{"formula": "Q³ α-cristobalite SiO₂(101) surface (4.9 SiOH nm⁻²)", "case": "band of the bend of OH bonded to Hf and Si (mixed with the bend of OH bonded to Si; motion of the slab's own bonds; the higher in wavenumber of 2 such; 2 modes per cell) at the reacting site before the step Hf-O-H* + HfCl4 → Hf-O-HfCl3* + HCl (earlier: HfCl4 binds at O-H and loses Cl as HCl, then H2O replaces the grafted group's Cl with OH, releasing HCl (three times)), cell covering 1.6 square nanometres", "xc": "r²SCAN+rVV10", "remark": "such values missed their lab check in r2SCAN+rVV10", "harmonic vibrational frequency (intensity-weighted average) [cm-1]": 1005}
{"formula": "BaSnO₃ (perovskite)", "case": "(110) film at 0% biaxial strain, space group Pm-3m", "xc": "HSE06 on r²SCAN+rVV10 geometries", "remark": "not checked against measurements", "calculated band-gap energy [eV]": 2.63}
{"formula": "perovskite cell of 4 SrTiO₃ units with co-substitution of 1 Sr by La and 1 Ti by Al", "case": "minimum-energy configuration among those tried, (001) film, biaxial strain ε∥ = +3%, SG P1, apc ≤ bpc", "xc": "r²SCAN+rVV10", "remark": "not checked against measurements; for one orientation of the dopants; omits the quantum motion that keeps real SrTiO3 non-polar; includes local shifts around the defects", "mean polar displacement Δ_Ti along a [Å]": 0.073, "site-averaged Ti polar displacement δb [Å]": 0.091, "c component of the average Ti polar displacement [Å]": 0.004}
{"formula": "otherwise H-saturated Ge(110) surface", "case": "band of the Si-Si stretch of SiH3 bonded to Si (mixed with the Ge-Si stretch of SiH2 bonded to Ge and Si; one mode per cell) at the reacting site after the step Si2H6(g) → Si2H5* + H* (at two bonded surface atoms (bare Ge and bare Ge)), cell covering 1.4 square nanometres", "xc": "r²SCAN+rVV10", "remark": "the product may have lower forms", "harmonic frequency [cm-1]": 451, "harmonic band position after H → D exchange [cm-1]": 425}
{"formula": "gold", "sg": "Fm-3m", "case": "γ-line for a rigid shift of 1/6[11-2] on the (111) plane, 2% biaxial tensile strain in the plane", "xc": "LDA on r²SCAN geometries", "remark": "not checked against measurements", "unstable stacking fault energy γ_usf with relaxation only normal to the slip plane [mJ/m²]": 158, "γ-surface energy at the full slip vector, atoms relaxed only perpendicular to the slip plane [mJ/m²]": 78.6}
{"formula": "NH₂/NH-terminated β-Si₃N₄(0001) (6.0 NH₂ nm⁻², 6.0 NH nm⁻²)", "case": "band of the antisymmetric Mo-Cl stretch of Cl bonded to Mo (mixed with the skeletal bend at Mo bonded to three Cl and two N; skeletal bend at Si bonded to four N; one mode per cell) at the reacting site after the step N-MoCl4* + NH3 → N-MoCl3(NH2)* + HCl (earlier: MoCl5 binds at N-H and loses Cl as HCl; one surface proton had also moved), cell covering 1.5 square nanometres", "xc": "r²SCAN+rVV10", "remark": "the product may have lower forms", "avg. bond length (stretching bonds) [Å]": 2.378, "Cartesian interatomic force constant along the bond [eV/Å²]": 7.9}
{"formula": "monoclinic ZrO2", "sg": "P21/c", "case": "Be on Zr's site, in the growth that favours it most, with chemical potentials relative to the elements of -4.85 eV for Be and -9.04 eV for Zr", "xc": "r²SCAN with HSE06 band edges", "remark": "not checked against measurements", "defect formation energy at the valence band maximum (q = +2) [eV]": 2.36, "defect formation energy at the valence band maximum (q = +1) [eV]": 3.17, "defect formation energy at the valence band maximum (q = -2) [eV]": 6.98, "formation energy (EF = Eg/2) [eV]": 1.77}
{"formula": "HZO", "sg": "Pc", "case": "Siᵢ defect, chemically ordered alloy, most stable configuration on the diffusion path", "xc": "HSE", "remark": "a rival form or path lies close; not checked against measurements", "minimum principal component of the elastic dipole tensor, charge state +4, Fermi level at the valence band maximum (positive for expansion) [eV]": 10.0, "elastic dipole tensor, middle principal component, q = +4, EF at VBM, positive if the defect expands the lattice [eV]": 19.4, "elastic dipole tensor, max. principal value (q = +4, EF at VBM, > 0 for expansion) [eV]": 44.5}
{"formula": "c-silicon", "case": "Alᵢ defect, charge +2, spin 1/2, about Td symmetry, nucleus: Al with 10 Si at 2.48 to 2.77 Å, part of the defect and with the most spin", "xc": "PBEsol on HSE06 geometries", "remark": "another electronic state than HSE06's; not a gapped ground state in this method; the isotropic part lacks core polarization", "isotropic ²⁷Al HFCC [MHz]": 1.06, "b(²⁷Al) = (A∥ − A_iso)/2 [MHz]": 0.00}
{"formula": "W vacancy in freestanding monolayer 2H-WSe₂", "xc": "rev-vdW-DF2", "remark": "such values missed their lab check", "transition level ε(−/2−) measured from the VBM [eV]": 1.83, "transition level ε(−/2−) measured down from the CBM [eV]": -0.23, "absolute (-1/-2) transition level (vacuum level = 0) [eV]": -3.48}
{"formula": "gaseous SnH3I", "case": "name: trihydridoiodotin", "xc": "PBE0-D3(BJ)//ωB97X-D3(BJ)", "remark": "not checked against measurements; probably a little low, as the bonds to iodine come out too short", "anion VDE [eV]": 2.13}
{"formula": "Si nitride Si-N scission by H₃PO₄ (SiH(OH)₂-NHSiH₃ cluster, aqueous phase)", "case": "3 additional explicit water molecules, 1 M etchant, associative mechanism", "xc": "LC-ωPBE-D3(BJ)/SMD//B3LYP-D4", "remark": "this method missed its lab check; the change with temperature is unreliable; ωB97M-V's Si-N barriers are far below those from measured etch rates", "log10 of the reaction rate per bond in 1/s from the Eyring equation at 80 °C with 1 M etchant": 5.0, "log10 of the reaction rate per bond in 1/s from the Eyring equation at 160 °C with 1 M etchant": 4.4}
{"formula": "protonolysis reaction Al(CH₃)₂Cl + (CH₃)₂NNH₂ → Al(CH₃N(CH₃)NH)(CH₃)₂ + HCl in the gas phase", "xc": "ωB97M-V//ωB97X-D3(BJ)", "enthalpy of reaction at 298 K [kJ mol⁻¹]": 65.4, "Gibbs free energy of reaction at 100 °C and 1 bar [kJ mol⁻¹]": 78.2, "Gibbs free energy of reaction at 200 °C and 1 bar [kJ mol⁻¹]": 81.5, "Gibbs free energy of reaction at 300 °C and 1 bar [kJ mol⁻¹]": 84.5, "Gibbs free energy of reaction at 400 °C and 1 bar [kJ mol⁻¹]": 87.3}
{"formula": "one Al atom on free-standing monolayer 1H-MoS2 with a 21.8° tilt boundary of pentagons and heptagons, with S-S bonds", "xc": "r²SCAN+rVV10", "remark": "not checked against measurements; a trap on the path costs more to leave; the highest hop lies on one face, not in the crossing; leaving the opening costs more", "Eb for penetration through the sheet, from the landing site [eV]": 0.29}
{"formula": "S substituting for Al at the metastable form of the coincidence interface of IrAl(110) with O-terminated α-quartz SiO2(0001)", "case": "most stable site, solute coverage 1 atom per 1.27 nm², 10:6 coincidence cell, 0° rotation, SiO₂ strained 1.4% and -0.6%", "xc": "r²SCAN", "remark": "an idealized interface, with no sites tried inside the SiO2; the partner has distorted; the clean interface may be only metastable; the host has moments that may be an artifact", "distance from the S solute to the nearest Ir atom [Å]": 2.22, "distance from the S solute to the nearest O atom [Å]": 2.92, "S solute charge from Bader analysis [e]": -0.21, "atomic volume of the S solute (Voronoi) [Å3]": 17.8}
{"formula": "GaF₃(01-12) (5-fold-coordinated site)", "case": "top Ga atom (originally bonded to 5 F) carrying 2 Cl (the surface has 2 F fewer), simulation cell with a 2.01 nm² cross-section parallel to the surface", "xc": "r²SCAN+rVV10", "remark": "a state may be metastable", "Bader charge on Ga [e]": 2.07, "Σq_Bader over the ligands [e]": -1.07, "outward displacement Δz of the gallium atom [Å]": 0.20, "minimum Ga-surface bond length [Å]": 1.88, "number of surface bonds retained by the Ga atom": 4}
{"formula": "intermediate complex in the ligand exchange Rh(CH₂CHCH₂)₃ + AlI₃ → Rh(CH₂CHCH₂)₂I + Al(CH₂CHCH₂)I₂ in the gas phase", "case": "spin multiplicity 1, containing both the breaking and the forming bonds", "xc": "ωB97X-D3(BJ)", "Al–C separation for the bond created by the reaction [Å]": 1.98, "Al–C Mayer BO (bond made in the reaction)": 1.02}
{"formula": "the gas-phase reaction AlI → Al + I", "xc": "CCSD(T)//PBE0-D3(BJ)", "remark": "not checked against measurements", "bond-breaking enthalpy at 298 K [kJ mol⁻¹]": 351.4}
{"formula": "MeOH adsorbed on bare α-MoO3(010)", "case": "not dissociated, surface concentration 0.77E14 cm-2", "xc": "HSE06-D3//r²SCAN+rVV10", "E_ads (negative for stable adsorption) [eV]": -0.30}
{"formula": "wurtzite zinc(II) oxide", "case": "Mn(Zn) defect, total magnetic moment 3 μB for q = +2 and 4 μB for q = +1", "xc": "DD-r²SCAN + one-dimensional multiphonon theory with HSE06 coupling", "remark": "the carrier changes its orbital on the way; from an extrapolated curve; other routes probably dominate; such values missed their lab check badly, and real capture can be far faster", "electron trapping cross-section at room temperature, direct multiphonon mechanism, trap charge +2 before capture [cm²]": 6.6e-23}
{"formula": "[Cu(N₂H₄)(H₂O)₅]²⁺ in aqueous solution", "case": "octahedral, doublet, ligand bound by 1 amine N; ligand, in any protonation state: hydrazine", "xc": "ωB97M-V/SMD//B3LYP-D4 with 12 explicit outer waters", "total IAO charge on the outer water molecules [e]": 0.45}
{"formula": "aqueous conversion of [Pb(NH2OH)(H2O)5]²⁺ (distorted pentagonal pyramidal, singlet, ligand bound by 1 O on N, protonated at amine N) to [Pb(NH2OH)(H2O)3]²⁺ (seesaw, singlet, ligand bound by 1 O on N, protonated at amine N)", "case": "balanced by liquid water; ligand, in any protonation state: hydroxylamine", "xc": "ωB97M-V/SMD//B3LYP-D4 with no outer waters", "remark": "not checked against measurements", "standard Gibbs free energy change at 25 °C [kJ mol⁻¹]": -10.9}
{"formula": "polar orthorhombic (Pca21) HfO2 with Nb on 6.25% of the cation sites and N on 3.12% of the anion sites", "case": "stress-free, one quasi-random Hf30Nb2O62N2 cell", "xc": "r²SCAN+rVV10", "unit-cell volume per cation site [Å3]": 33.04, "average polar distortion amplitude per anion, measured from the fluorite positions [Å]": 0.282}
{"formula": "Mg-doped GaAs (F-43m, 6.9×10²⁰ cm⁻³, 3.12% of Ga sites substituted)", "case": "periodic dopants in the neutral charge state, lattice vectors of the r2SCAN-relaxed undoped host, spin-orbit effects omitted", "xc": "LAK on r²SCAN geometries", "remark": "the same calculation in HSE06 missed its lab check", "calculated change in Eg with doping (host-like valence edge to host-like conduction edge) [eV]": 0.002}